Calculated properties

crystal; space group; expt.; theory; ΔHf [eV atom⁻¹]
CCl4; P-43m; -; optB86b-vdW; -0.3
B2 C3 Ni2 Sc2; I4/mmm, no. 139; -; DFT (r2SCAN); -0.4
Au1 Hf2 Sb3; P-4m2, no. 115; -; DFT (r2SCAN); -0.5
KBeBr2Cl; C2/m; -; r2SCAN+rVV10; -1.7
B4 Ti1 Y1; P6/mmm, no. 191; -; DFT (r2SCAN); -0.8
O7 P1 V1 Zr1; R-3, no. 148; -; DFT (r2SCAN); -2.9
C3 Th1; R-3m, no. 166; -; DFT (r2SCAN); -0.1
Ag2 Hg3 Y3; P-62m, no. 189; -; r2SCAN+rVV10; -0.4
B1 H4 I4 N1; I4₁/a, no. 88; -; DFT (r2SCAN); -0.3
Bi1 Nb1 S2; P-6m2, no. 187; -; rev-vdW-DF2; -0.9
B1 Be1 Ti1; P-6m2, no. 187; -; DFT (r2SCAN); -0.6
antimony(III) fluoride; Ama2, no. 40; formation enthalpy = -915.5 kJ/mol (orthorhombic, 298 K); rev-vdW-DF2; -2.4